When Cd₂ZnS₃ [Cmc2₁] (temperature: 300) is calculated with r2SCAN+rVV10, the lattice thermal conductivity along [001] at 300 K obtained by solving the BTE with r2SCAN force constants is 8.14 W/mK.

When Zn₅Te₄S [I4̄] (temperature: 300) is calculated with r2SCAN+rVV10, the lattice thermal conductivity along [001] at 300 K obtained by solving the BTE with r2SCAN force constants is 9.60 W/mK.

We ran r2SCAN meta-GGA on brownmillerite Sr2In2O5 [Ima2] and found that its lattice thermal conductivity along [001] at 300 K obtained by solving the BTE with r2SCAN force constants is 2.60 W/mK.

We ran r2SCAN meta-GGA on MgSiAsP [Cc] (temperature: 300) and found that its lattice thermal conductivity along [001] at 300 K obtained by solving the BTE with r2SCAN force constants is 20.78 W/mK.

We ran r2SCAN+rVV10 on CuMg₂AlSe₄ [I4̄] (temperature: 300) and found that its lattice thermal conductivity along [001] at 300 K obtained by solving the BTE with r2SCAN force constants is 6.09 W/mK and its increase in lattice thermal conductivity on isotopic purification at 300 K (dispersion-corrected r2SCAN) is 1.8 %.

When larnite (Ca₂SiO₄) (temperature: 300) is calculated with r2SCAN meta-GGA, the lattice thermal conductivity along [001] at 300 K obtained by solving the BTE with r2SCAN force constants is 2.64 W/mK.

We ran r2SCAN+rVV10 on CuZnBeInSe₄ [I4̄] (temperature: 300, grain: 20) and found that its lattice thermal conductivity along [001] at 300 K obtained by solving the BTE with r2SCAN force constants is 7.45 W/mK.

We ran r2SCAN meta-GGA on Hf₃SnO₈ [P1̄] (temperature: 300) and found that its lattice thermal conductivity along [001] at 300 K obtained by solving the BTE with r2SCAN force constants is 6.55 W/mK.